[scalar-relativistic PBE0] an isolated pair of neutral Al and Co atoms, lowest electronic state found, head-on collision, by centre-of-mass energy (remark: not checked against measurements): distance of closest approach at 1000 eV = 0.442 Å, distance of closest approach at 3000 eV = 0.2926 Å
[scalar-relativistic Hartree-Fock] isolated neutral F–Os diatomic system, lowest electronic state found, head-on collision, by centre-of-mass energy (remark: not checked against measurements): distance of closest approach at 300 eV = 0.700 Å, distance of closest approach at 1000 eV = 0.501 Å, distance of closest approach at 3000 eV = 0.3414 Å
[scalar-relativistic r2SCAN] isolated neutral Zr–La diatomic system, lowest electronic state found, head-on collision, by centre-of-mass energy (remark: not checked against measurements; r2SCAN's free Zr atom has a configuration that isn't the lowest in CCSD(T); r2SCAN's free La atom has a configuration that isn't the lowest in CCSD(T)): distance of closest approach at 1 eV = 1.959 Å, distance of closest approach at 3 eV = 1.884 Å, distance of closest approach at 10 eV = 1.725 Å, distance of closest approach at 30 eV = 1.513 Å, distance of closest approach at 100 eV = 1.235 Å
[scalar-relativistic ωB97M-V] isolated neutral Mo–Ru diatomic system, lowest electronic state found, head-on collision, by centre-of-mass energy (remark: not checked against measurements): distance of closest approach at 1000 eV = 0.679 Å, distance of closest approach at 3000 eV = 0.4812 Å